First-principles data

InGa$_2$P$_2$As (100) surface in Imm2, #44, thickness t = 8.1 Å; HSE06@PBE; calculated direct gap E$_g$,dir: 2.021 eV
Ge3C in R3m, Al substituting for Ge (next to 3 C), 1 in 21; PET-MAD-S 1.6 (machine-learned potential); ΔE$_{sub}$: -1.46 eV
CuSbS$_2$ (100) surface in Pnma, #62, thickness t = 12.0 Å; PBE+D3(BJ); conduction band minimum below the vacuum level: 4.74 eV; vs measured: CuSbS2 (Pnma): electron affinity 3.43 eV (XPS)
Ga$_4$AlPAs$_4$ (100) surface in Imm2, #44, thickness t = 8.0 Å; MACE-MPA-0 (machine-learned potential); surface energy per unit area: 0.61 J/m2
theta-Al$_2$O$_3$ (100) surface in C2/m, #12, thickness t = 22.9 Å; HSE06@PBE; conduction band minimum below the vacuum level: 2.07 eV; vs measured: Al2O3 (amorphous): electron affinity 3 eV
full-Heusler Co$_2$FeAl (110) surface, thickness t = 8.0 Å; PBE (remark: doubtful: it includes the strain energy of another functional's geometry); surface energy per unit area: 2.66 J/m2
ordered Ta$_{0.5}$Nb$_{0.5}$C (11$\bar{2}$0) surface in P$\bar{6}$m2, #187, thickness t = 7.4 Å; PBE; surface energy per unit area: 2.29 J/m2
GaAlN2 in Pm, C substituting for N (site 3 of 8), 12.5% C; SCAN; calculated maximum gap around the Fermi energy: 1.810 eV; calculated HOMO-LUMO energy gap ΔE$_{HL}$: 0.000 eV
antifluorite Mg2Sn in Fm-3m, (110) surface, 4.8 Å film; PBEsol; conduction band minimum below the vacuum level: 3.30 eV
Mo$_2$GaC MAX phase in P6$_3$/mmc, #194, Sn-for-Ga substitution, ε$_{biaxial}$ = +1.2%, strain plane (0001) in the ordered-cell basis, Sn doping level 25%; PBEsol; a-axis lattice constant: 3.068 Å; c-axis lattice parameter: 13.12 Å; mean dopant–neighbour distance over the 12 closest atoms: 2.990 Å; relative change in volume per atom: 1.593 %
Ti3S5Se, neutral Ti vacancy (next to 5 S and 1 Se) in a sheet, 27-atom cell; RPBE (remark: doubtful: the average over energy may be far from the value at the Fermi level itself, and can even change the other way); DOS within ~0.4 eV of E$_F$: 0.063 states/eV per atom
CoRhAl$_2$ (110) surface in P4/mmm, #123, thickness t = 8.3 Å; optB88-vdW (remark: doubtful: it includes the strain energy of another functional's geometry); surface energy per unit area: 2.15 J/m2
In$_2$AgAu$_5$O$_4$ in Pm, #6; SevenNet-0 (machine-learned potential) (remark: doubtful: the cell and its end members may not have kept one structure); mixing energy relative to InAu$_3$O$_2$ and InAg$_3$O$_2$ in the Pmma structure: -10.40 meV per atom
ordered KBr$_{0.75}$Cl$_{0.25}$ in Im$\bar{3}$m, #229, S-for-Br substitution, 1 in every 12 substituted; PBE+D3(BJ) (remark: doubtful: it includes the strain energy of another functional's geometry); ΔE$_{sub}$: 3.15 eV
BiSb$_3$Se$_3$Te$_3$ in Cm, #8; MACE-MPA-0+D3(BJ) (machine-learned potential); mean atomic volume: 29.5 Å³ per atom
Ge2SSe in P21/m, sheet, 1 layer; PBEsol (remark: doubtful: it includes the strain energy of another functional's geometry); formation enthalpy: -0.16 eV per atom
La$_3$SeS$_2$ in Immm, #71; PET-OMAD-S (machine-learned potential); formation enthalpy: -2.00 eV per atom
NbFeZn$_2$ (110) surface in P4/mmm, #123, thickness t = 7.7 Å; PBEsol; surface energy per unit area: 1.95 J/m2
AsSbSTe$_2$ in R3m, #160, sheet, 1 ML; PBE+D3(BJ); IP: 4.83 eV
ordered Hf$_{0.5}$Ti$_{0.5}$N in P4/mmm, #123; PET-MAD-S 1.6 (machine-learned potential); mean atomic volume: 10.7 Å³ per atom
Ge9Si in Cm, neutral Ge vacancy (site 7 of 9), 30-atom cell; PBE; calculated HOMO-LUMO energy gap ΔE$_{HL}$: 0.000 eV
LuY$_2$Ni$_3$Sb$_3$ in P3m1, #156; PBE; a-axis lattice constant: 4.477 Å; c-axis lattice parameter: 10.96 Å; crystal density: 7.802 g/cm³; average distance from each atom to its closest neighbor: 2.720 Å; smallest interatomic separation: 2.677 Å
Hf$_3$S$_4$Se$_2$, neutral vacancy on the Se sublattice (site 2 of 2) in a sheet, supercell size: 27 atoms, reference: pure elements; PBE; E$_f$: 3.12 eV
Ge3Si in C2/m, Mn substituting for Si, 1 in 12; r2SCAN+rVV10 (remark: doubtful: the moment doesn't fit the electron count, so bands are partly filled on this k-mesh); total spin magnetic moment of the cell: 3.508 μ_B; maximum local spin moment: 3.581 μ_B
MgAuGa in P31m, #157, Ag-for-Au substitution (next to 6 Ga and 3 Mg), 1 in every 9 substituted; MS2; DOS within ~0.4 eV of E$_F$: 0.283 states/eV per atom
PtSn, (10-10) film, about 7 Å thick, with In for the outermost Sn; PBEsol; average distance from each atom to its closest neighbor: 2.676 Å; thickness t measured between outermost atomic centres: 5.401 Å; d$_{NN}$ between a substituted site and the rest of the film: 2.677 Å
ordered Ga$_{0.5}$Al$_{0.5}$Sb (010) surface in Pmc2$_1$, #26, thickness t = 15.2 Å; PBE+D3(BJ) (remark: doubtful: it includes the strain energy of another functional's geometry); surface energy per unit area: 0.69 J/m2
Li$_7$Au$_2$N$_3$ in R$\bar{3}$m, #166; PET-MAD-S 1.6 (machine-learned potential); formation enthalpy: -0.40 eV per atom
ordered Ga$_{0.25}$Al$_{0.75}$ (100) surface in P2$_1$/m, #11, thickness t = 13.3 Å; PBE; average distance from each atom to its closest neighbor: 2.824 Å; vertical distance between the film's topmost and bottommost nuclei: 12.36 Å; smallest interatomic separation: 2.814 Å
ordered InTe$_{0.5}$Se$_{0.5}$ in P3m1, #156; r2SCAN+D3(BJ); mean atomic volume: 32.6 Å³ per atom
monoclinic SnHfZr2Te8 in P2/m, nanosheet, number of layers: 2; PBE+D3(BJ); calculated electronic band gap: 0.00 eV
FeCo$_3$ (100) surface in P2/m, #10, thickness t = 8.4 Å; PBEsol; average distance from each atom to its closest neighbor: 2.382 Å; vertical distance between the film's topmost and bottommost nuclei: 7.093 Å; smallest interatomic separation: 2.341 Å